Computed values

compound	symmetry	functional	shear modulus G [GPa]	Young's modulus (Y) [GPa]	Poisson's ratio	crystal density [g cm⁻³]	bulk modulus [GPa]	universal anisotropy index A^U
SmB6O8[B(OH)3](OH)5	P-1	r2SCAN+rVV10	24.1	60.5	0.26	2.85	33.6	3.9